We ran rev-vdW-DF2 with spin-orbit coupling on bilayer HfS2 stacked AbC AcB with one layer rotated in plane by 180° (sites lettered from the bottom, anions in capitals, doped by two symmetric gates, carriers at 300 K, atoms held fixed) (remark: not checked against measurements) and found that its share of the doped holes in layer 1 from the bottom at p2D = 3×10¹³ cm⁻² is 0.54, its share of the doped holes in layer 2 from the bottom at p2D = 3×10¹³ cm⁻² is 0.46, its share of the doped holes in layer 1 from the bottom at p2D = 1×10¹³ cm⁻² is 0.58, its share of the doped holes in layer 2 from the bottom at p2D = 1×10¹³ cm⁻² is 0.42, its share of the doped holes in layer 1 from the bottom at p2D = 0.3×10¹³ cm⁻² is 0.65 and its share of the doped holes in layer 2 from the bottom at p2D = 0.3×10¹³ cm⁻² is 0.35.
When TiN [Fm-3m] (in shear on (001) along [100], other stresses relaxed) is calculated with DFT (r2SCAN), the frequency of the softest non-translational phonon mode in a small supercell under 24.5% shear strain (negative values denote imaginary modes) is 2.52 THz.
When the gas-phase silylation reaction BCl3 + SiH4 → BCl2SiH3 + HCl is calculated with ωB97M-V//ωB97X-D3(BJ), the κ_Eckart (highest TS, 100 °C) is 1.8, the κ_Eckart (highest TS, 200 °C) is 1.4, the κ_Eckart (highest TS, 300 °C) is 1.3 and the κ_Eckart (highest TS, 400 °C) is 1.2.
When antipolar orthorhombic (Pbca) HfO2 with Ba on 3.12% of the cation sites and compensating vacancies on 1.56% of the O sites (clamped to the polar phase's (111) plane at -1% biaxial strain, in its own lowest orientation, one quasi-random Hf31BaO63 cell) is calculated with DFT (r2SCAN) (remark: not checked against measurements), the energy relative to the polar orthorhombic Pca2_1 film is -22.4 meV per formula unit.
When SiH2(NHtBu)2 adsorbed on Si(100)-(2×1), with one H on each dimer atom (coverage 0.42 per nm², intact) is calculated with r²SCAN+rVV10, the Bader net charge on the adsorbed molecule or its fragments is 0.00 e and the ΔE_vac on adsorption is -0.19 eV.
When an O atom (bonded to 1 In, 1 Ga and 1 Zn; 2.81 Å from the defect) at an O vacancy holding two H (charge 0; as two H on metals; the missing O was bonded to 1 In, 1 Ga and 1 Zn; nearest metals Ga at 1.7 Å, Zn at 1.8 Å, In at 2.7 Å, Zn at 2.8 Å and In at 3.5 Å) in low-density non-crystalline InGaZnO4 (mass density 5.24 g/cm³) is calculated with DFT (r2SCAN) (remark: not checked against measurements; a learned potential made the glass; with the core hole its sign may differ), the initial-state chemical shift of the O 1s binding energy from its mean in the defect-free film is -0.21 eV and the initial-state O 1s core-level shift (CLS) from the same atom's binding energy in the pristine structure is -0.05 eV.
We ran HSE06 ΔSCF on r²SCAN+rVV10 geometries on an F atom (bonded to Al of the surface) of reacted XeF2 (split into Xe (with no bond to the surface) and 2 × F (on Al)) on amorphous Al2O3 bearing 7.2 OH groups per square nanometer (coverage 0.90 per nm²) (remark: not checked against measurements; one small patch, and a learned potential made the glass; the surface is metastable, as it has a lower form; other products may be lower) and found that its F 1s binding energy shift relative to F bonded to Xe in gas-phase XeF2 is -1.43 eV.
When the gas-phase reaction ZnMe(OiPr) → ZnHMe + Me2CO is calculated with CCSD(T)//PBE0-D3(BJ) (remark: not checked against measurements), the 298 K reaction enthalpy is 101.9 kJ mol⁻¹.
We ran ωB97X-D3(BJ) on gaseous MnO2⁺ (triplet, cation of: manganese dioxide) (remark: a ground state's spin is unsure) and found that its harmonic vibrational wavenumber (mode 1 of 3, in increasing order) is 341 cm-1, its harmonic vibrational wavenumber (mode 2 of 3, in increasing order) is 1127 cm-1 and its harmonic vibrational wavenumber (mode 3 of 3, in increasing order) is 1173 cm-1.
When ruthenium interstitial migration in V2N [P-31m] is calculated with DFT (r2SCAN), the q_Bader(Ru) at the transition state is -0.74 e, the magnetic moment of Ru at the transition state is 0.0 μ_B, the V_rel (saddle point) is 16.5 Å^3, the shortest Ru–V separation in the transition-state geometry is 2.09 Å and the shortest Ru–N separation in the transition-state geometry is 2.27 Å.
When Zn/Ti co-substituted wurtzite AlN with cation-site fractions of 16.7% Zn and 16.7% Ti ((0001) film at +2% biaxial strain, one quasi-random Al32Zn8Ti8N48 cell, single domain) is calculated with DFT (r2SCAN) (remark: not checked against measurements), the elastic constant C11 is 313 GPa, the elastic constant C12 is 119 GPa, the elastic constant C13 is 114 GPa, the elastic constant C33 is 242 GPa and the elastic constant C44 is 105 GPa.
We ran rev-vdW-DF2 on ferromagnetic Ni(100) with one Ni atom at a depth of 1.7 Å replaced by C (C relaxes off the site) and found that its C height above the topmost atoms of the clean surface is 0.36 Å, its off-site relaxation distance of carbon is 2.05 Å, its d_min(C–Ni) is 1.81 Å, its net charge on carbon (Bader partitioning) is -0.58 e, its change in the slab's magnetic moment is -2.4 μB and its maximum host-atom displacement is 0.05 Å.
When the gas-phase reaction SnF4 + NH3 → SnF3(NH2) + HF is calculated with r²SCAN-D4//PBE0-D3(BJ) (remark: not checked against measurements), the 298 K reaction enthalpy is 28.8 kJ mol⁻¹.
When gaseous MoSF (name: fluorosulfidomolybdenum) is calculated with ωB97X-D3(BJ), the Hirshfeld partial charge on molybdenum is 0.57 e, the Hirshfeld partial charge on sulfur is -0.27 e, the Hirshfeld partial charge on fluorine is -0.30 e, the integrated spin density on the Mo atom (Hirshfeld partitioning) is 3.06, the integrated spin density on the S atom (Hirshfeld partitioning) is -0.12 and the integrated spin density on the F atom (Hirshfeld partitioning) is 0.06.
We ran HSE06 on r²SCAN geometries on an extra Ru atom in hydrogenated amorphous silicon nitride (SiN:H) with 20% H (charge +4, Fermi level at mid-gap, mean over cells' lowest sites) (remark: not checked against measurements; the glass is a bond-switching model; charge or spin leaves the guest in some cells; an electronic state is unsure) and found that its formation energy with μ_Ru set to the energy of an isolated Ru atom is 3.46 eV.
When gaseous NbF3 (name: niobium trifluoride) is calculated with CCSD(T)//ωB97X-D3(BJ) (remark: not checked against measurements; a ground state's spin is unsure), the vertical IP is 8.71 eV, the IP_ad is 8.32 eV, the vertical electron affinity is 1.08 eV, the EA_adiab is 1.14 eV and the first VDE of the corresponding monoanion is 1.21 eV.
We ran DFT (r2SCAN) on an isolated 0.75 nm thick (110) slab of CoSi2 [Fm-3m] (4 atomic layers, with 5 H atoms/nm² adsorbed in an ordered layer on the top face, 300 K, current along [001]) (remark: not checked against measurements) and found that its ballistic conductance divided by width (Gb/W) is 4.75 G₀/nm, its Sharvin conductance per unit area is 0.490 ×10¹⁵ S/m², its ballistic conductance per unit area relative to bulk is 0.619, its conductivity relative to bulk at the same constant relaxation time is 0.247 and its ballistic conductance relative to the clean film along the same crystal direction is 0.743.
When rock-salt ZrN is calculated with r²SCAN+rVV10//rev-vdW-DF2 (remark: not checked against measurements), the ΔHf(298 K) from Zr(s) and N2(g, 1 bar), harmonic approximation is -2.029 eV/atom.
When the reaction PH3 → PH2* + H* (opening one of the surface's Si-Ge bonds) on H-covered Si0.5Ge0.5(100)-(2×1) in which both atoms of every dimer carry one H each (1.22 nm² cell, gas at 10 Pa) is calculated with transition-state theory on ωB97M-V//r²SCAN+rVV10 (remark: r2SCAN+rVV10 missed its lab check on sticking probabilities; one random arrangement of the alloy; the product can fall back, so it assumes a further step that takes 1 s), the log10 of the site-normalized net reaction rate in s⁻¹ at 150 °C, with competing channels neglected is -18.3, the log10 of the site-normalized net reaction rate in s⁻¹ at 250 °C, with competing channels neglected is -14.6, the log10 of the site-normalized net reaction rate in s⁻¹ at 350 °C, with competing channels neglected is -12.0 and the log10 of the site-normalized net reaction rate in s⁻¹ at 450 °C, with competing channels neglected is -10.2.
We ran rev-vdW-DF2 on CHCHCHC on Rh(111) with 6.0 preadsorbed O atoms per nm² (1.01 nm² cell) and found that its shortest C-Rh distance (adsorbate C, surface Rh) is 1.91 Å, its length of the longest C-C bond within the adsorbed species is 1.41 Å and its adsorbate C–H bond length is 1.10 Å.
We ran r²SCAN on r²SCAN+rVV10 geometries on a Se atom (bonded to 4 Mo of the surface) of reacted H2Se (split into Se (on Mo) and 2 × H (on Mo)) on clean Mo(110) (coverage 0.89 per nm²) (remark: other products may be lower) and found that its Se Bader charge (ground state) is -0.73 e, its Se Bader charge (core-hole state, incl. hole charge) is -0.56 e and its increase in the adsorbate's Bader electron population with the core hole (an overestimate of the charge transfer) is 0.82.
We ran DFT (PBEsol) on randomly located cobalt vacancy defects (V_Co) in CoAl [Pm-3m] (6.1 per 100 lattice sites, or 12% of the Co sites) and found that its typical Co–Co NN distance is 2.78 Å, its typical separation of Co from its nearest Al neighbour is 2.42 Å and its typical Al–Al NN distance is 2.75 Å.
When the dissociation step *CHCHO → *HCO + *CH on the (10-11) facet of Ru is calculated with optB88-vdW//rev-vdW-DF2 (remark: not checked against measurements), the ΔE_rxn (species adsorbed separately) is -0.78 eV.
When an inhibitor layer of pyridine (bound by pyridine → C5H4N* + H*) on model native oxide of Mo: a-MoO3, 4.1 OH nm⁻² (1.46 nm² cell) is calculated with r²SCAN+rVV10 (remark: this method missed its lab check on layers' densities and losses; its electronic state is in doubt; one patch of a glass that a learned potential made; sensitive to the site; some protons have moved; this layer may not form), the stepwise reaction energy per added molecule for a coverage increase from 0 to 0.7 molecules/nm² is -1.85 eV and the stepwise reaction energy per added molecule for a coverage increase from 0.7 to 1.4 molecules/nm² is -1.34 eV.
When a single Se atom adsorbed on free-standing pentagonal PdSe2 monolayer is calculated with dielectric-dependent range-separated hybrid r²SCAN (remark: a charge is only barely stable; such values missed their lab check), the (+/0) thermodynamic transition level above the valence band edge is 0.04 eV, the (+/0) thermodynamic transition level below the conduction band edge is 2.77 eV and the ε(+1/0) vs. vacuum is -6.26 eV.
We ran RPBE on a dangling bond of N3≡Ga• type near the GaN(0001)/Al2SiO5 interface (0.9 Å into the GaN from interface 1, the Ga face, (0001), of GaN against Al2SiO5, total charge 0, reaction: Ga• + H2 → Ga-H + H) (remark: one path at one site in one model; the end was held apart, and is no minimum; the released atom ends up bonded, not free; not checked against measurements) and found that its EFS − E(DB⁰) − E(H2, gas) is 1.95 eV.
We ran DFT (r2SCAN) on an In atom (bonded to 5 O; 2.76 Å from the defect) at interstitial H (charge -1; as a hydroxyl; nearest metals Ga at 2.4 Å, In at 2.7 Å, In at 2.7 Å, In at 2.8 Å and In at 2.8 Å) in amorphous In-Ga-Zn-O (In:Ga:Zn = 2:1:1) (remark: not checked against measurements; a learned potential made the glass; metals trap two of the electrons, and in HSE06 such forms are almost never as stable as charge +1; without the cell's charged background, about 0.2 eV higher per unit of positive charge; with the core hole its sign may differ) and found that its initial-state chemical shift of the In 1s binding energy from its mean in the defect-free film is -0.34 eV and its initial-state In 1s core-level shift (CLS) from the same atom's binding energy in the pristine structure is 0.30 eV.
We ran HISS on a complex of hydrogen in an interstitial position and a substitutional aluminum impurity at the hafnium site in monoclinic HfO2 (net spin 1 μB at charge +1 and 0 μB at charge 0) (remark: the same atoms are lower as another defect; such values missed their lab check) and found that its reorganisation energy λ for q = +1, starting at the q = 0 equilibrium geometry is 1.28 eV, its mean number of phonons emitted (Huang–Rhys factor) on relaxing in charge state +1 from the charge 0 geometry is 38, its effective phonon energy at charge +1, +1/0 configuration coordinate is 29 meV, its reorganisation energy λ for q = 0, starting at the q = +1 equilibrium geometry is 1.42 eV, its mean number of phonons emitted (Huang–Rhys factor) on relaxing in charge state 0 from the charge +1 geometry is 39 and its effective phonon energy at charge 0, +1/0 configuration coordinate is 32 meV.
When an O atom (in C2H7O3Si; bonded to H and Si; accepting an H bond from O, donating an H bond to O) of the adsorbed product of the step O-Si(nPr)(OMe)2* + H2O → O-Si(OH)(OMe)2* + C3H8 (earlier: Si(nPr)(OMe)3 binds at O-H and loses OMe as MeOH) on α-cristobalite SiO2(101) with 4.9 single silanols per nm² (coverage 0.61 per nm²) is calculated with HSE06 ΔSCF on r²SCAN+rVV10 geometries (remark: its lab check passed, but had no case like this; the product may have lower forms), the oxygen 1s ionisation energy referred to the adsorbate-free surface's vacuum level after calibration against a single measured line is 538.50 eV and the binding energy offset of the oxygen 1s photoemission peak from the substrate's own peak is 0.55 eV.
When the F_O defect in a-In-Zn-O (In/Zn = 1/2) (at an O site originally bonded to Zn at 1.95 Å, Zn at 1.98 Å, In at 2.17 Å, In at 2.28 Å) is calculated with DD-PBE0 (remark: a learned potential made the glass; not checked against measurements; one site in one model), the V_O filling energy per ½F2 (charge 0 vacant, +1 occupied, εF at the CBM, negative if energy is released) is -4.53 eV and the V_O filling energy per ½F2 (charge +2 vacant, +1 occupied, εF at the CBM, negative if energy is released) is -3.18 eV.
We ran CCSD(T)//ωB97X-D3(BJ) on the gas-phase dissociative ionization e⁻ + ZnMe(CF3) → ZnMe⁺ + CF3 + 2 e⁻ (remark: not checked against measurements) and found that its thermochemical onset at 0 K is 10.60 eV.
We ran CCSD(T)//PBE0-D3(BJ) on the gas-phase reaction SiH2(C2H4) → SiH2 + C2H4 (remark: not checked against measurements) and found that its BDE at 298 K is 184.6 kJ mol⁻¹.